DFT results

| Compound | Symmetry | System | Functional | Remark | Work function Φ [eV] |
|---|---|---|---|---|---|
| Ta3Pd(1 0 0) surface | Cmmm | 5.2 Å thin film | r2SCAN+SOC | - | 3.92 |
| Ga8Al3(1 0 0) surface | C2/m | 4.3 Å thin film | TM | doubtful | 4.45 |